DFT results

Compound, Symmetry, Case, Theory, Remark, Result
"P42/nmc tetragonal ZrO2, Al on 12.5% of cation sites, compensating O vacancies on 3.12% of O sites", -, "clamped to the polar phase's (001) plane at -2% biaxial strain, in its own lowest orientation, one quasi-random Zr28Al4O62 cell", r2SCAN+rVV10, "the tetragonal cell is distorted, and is tetragonal only on average", density 5.833 g/cm^3; effective polar phonon wavenumber 296 cm^-1
solid Zr(C5Me5)2H2, -, "molecular crystal, space group P21212, 8 formula units per primitive cell", rev-vdW-DF2, -, density 1.303 g/cm^3; length of the shortest crystallographic axis 15.291 Å; length of the second-longest crystallographic axis 15.548 Å; longest cell axis length 15.593 Å
wurtzite-type GaN with zinc substituted on 8.33% and hafnium on 8.33% of the cation sites, -, "(0001) film at +2% biaxial strain, one quasi-random Ga40Zn4Hf4N48 cell", r2SCAN+rVV10, -, density 6.413 g/cm^3; effective polar phonon frequency perpendicular to the c axis 509 cm^-1; effective polar phonon frequency along the c axis 444 cm^-1
Ta, Im-3m, "randomly placed Ag atoms on Ta sites, 12.0 per 100 lattice sites", DFT (PBEsol), -, density 16.4 g/cm^3; volume change relative to the perfect crystal with the same number of lattice sites (uncertainty at least 0.5 percentage points) -0.7 %
BeCl2(s), -, "framework structure, space group I41/acd, 16 formula units per primitive cell", rev-vdW-DF2, -, density 2.137 g/cm^3; lattice constant a 10.474 Å; lattice constant c 18.107 Å; lowest zone-centre optical phonon wavenumber 48 cm^-1
"Ca+Ta co-substituted HfO2 with the tetragonal P42/nmc structure (cation-site fractions: 6.25% Ca, 12.5% Ta)", -, "stress-free, one quasi-random Hf26Ta4Ca2O64 cell", r2SCAN+rVV10, "the tetragonal cell is distorted, and is tetragonal only on average", density 9.944 g/cm^3; effective polar phonon wavenumber 221 cm^-1
AlNi, Pm-3m, "randomly placed Ge atoms on Al sites, 11.8 per 100 lattice sites, or 24% of the Al sites", DFT (PBEsol), -, density 6.77 g/cm^3; volume change relative to the perfect crystal with the same number of lattice sites (uncertainty at least 0.5 percentage points) 1.3 %
"(Sr, W) co-doped monoclinic HfO2 (P21/c) with 3.12% Sr and 3.12% W on the cation sites", -, "stress-free, one quasi-random Hf30SrWO64 cell", r2SCAN+rVV10, -, density 10.029 g/cm^3; effective polar phonon wavenumber 337 cm^-1
solid C10H16N2S4Te (SMILES S=C(S[Te]SC(=S)N1CCCC1)N1CCCC1), -, "molecular crystal, space group P21/c, 4 formula units per primitive cell", rev-vdW-DF2, -, density 1.895 g/cm^3; lattice repeat distance along the unique axis 11.657 Å
solid Ti2(C7H17N2O)4O2 (C7H17N2O has SMILES CN(C)CC([O-])CN(C)C), -, "molecular crystal, space group C2/c, 2 formula units per primitive cell, an ordered model of a disordered crystal", rev-vdW-DF2, -, density 1.234 g/cm^3; lattice repeat distance along the unique axis 15.894 Å
"ZrO2:(V,N) in the polar Pca2₁ phase, 6.25% cation-site V and 3.12% anion-site N", -, "stress-free, one quasi-random Zr30V2O62N2 cell", r2SCAN+rVV10, -, density 5.920 g/cm^3; effective polar phonon wavenumber 298 cm^-1